When a neutral Zr-on-Nb antisite in Zr3Nb2Ge3 [P63/mcm] (32-atom cell, μi = μi(pure element)) is calculated with GGA-PBEsol, the formation energy is -0.33 eV.

We ran r²SCAN on the (110) surface of AuNiSb [F-43m] (8.5 Å film) and found that its electron work function is 4.78 eV.

When a substitutional Y atom in Cr [Im-3m] (1 out of 32) is calculated with OFR2, the ΔE_sub is 3.78 eV.

When a (1 0 0)-oriented surface of Pd8SbTe2 [C2/m] (film thickness 14.2 Å) is calculated with PBEsol+DMFT, the max. long-lived d moment (PM state) is 0.019 μ_B, the largest instantaneous d-shell magnetic moment is 0.696 μ_B and the mass enhancement factor is 1.041.

When MnIrCoSi [Imm2] is calculated with GGA-PBEsol, the mean atomic volume is 12.1 Å^3/atom.

We ran GGA-PBEsol on KMg4Sb3 [P4/mmm] and found that its calculated largest spacing between adjacent energy levels near the Fermi level is 0.592 eV and its calculated E_LUMO − E_HOMO is 0.592 eV.

We ran vdW-DF-C09 on CaNbO3 [R-3m] and found that its density of states within about 0.4 eV of the Fermi energy is 0.236 states/eV per atom.

When a (1 0 1)-oriented surface of Ca5Au4Ge [P4/mmm] (film thickness 10.4 Å) is calculated with HSEsol, the calculated E_gap is 0.00 eV.

When a (11-20)-oriented surface of Mg2CdZn2Se5 [R3m] (film thickness 8.2 Å) is calculated with GGA-PBEsol, the ionization energy is 5.85 eV.

We ran r²SCAN on Ni on the Pd site (next to 4 In, 6 Pd and 4 Zn) in Pd3ZnIn2 [P4/mmm] (1 out of 12) and found that its density of states within about 0.4 eV of the Fermi energy is 0.366 states/eV per atom.

We ran r²SCAN+SOC on Au2AgIn2Sn [P-4m2] and found that its density of states within about 0.4 eV of the Fermi energy is 0.349 states/eV per atom.

We ran r²SCAN on Ta on the Zr site in Zr2Pd9Ga [P4/mmm] (1 out of 4) and found that its cell parameter a is 3.958 Å, its unit-cell parameter c is 11.80 Å, its average of the 12 shortest interatomic distances from the doping site is 2.776 Å and its change in cell volume per atom is -0.952 %.